First-principles data

At the r2SCAN+rVV10 level, the Hg2ZnS3(110) surface [Cmc21] shows a surface energy σ of 0.41 J/m^2.